Computed values

r2SCAN+rVV10 run on chlorinated monoclinic HfO2(-111), with 2.3 terminal Cl and 6.9 bridging Cl per nm², reaction Cl* + aniline → NHPh* + HCl, 1.31 nm² cell (remark: this method missed its lab check on barriers; a lower path may exist; includes the strain of a crowded layer; the saddle may be that of another motion) finished: activation energy E_a referenced to the adsorbed state = 1.52 eV, transition-state level, with the zero of energy at the separated reactants = 0.86 eV